First-principles data

- PtMoSi [No. 107], lattice parameters set to MoGeSi values: WC average DOS within approximately ±0.2 eV of the Fermi level 0.851 states/eV per atom, average Fermi velocity 3.933 10⁵ m/s
- Sr2HfTiO6 [Amm2], started as Amm2: SevenNet-0 (machine-learned potential) B0 131 GPa
- Zr2SrBaO6 [No. 38]: r²SCAN (remark: doubtful: it includes the strain energy of another functional's geometry) formation energy -3.61 eV per atom
- AlGa5N6 [No. 156], +2.4% biaxial strain parallel to (0001): HSE06@PBE theoretical band gap 3.16 eV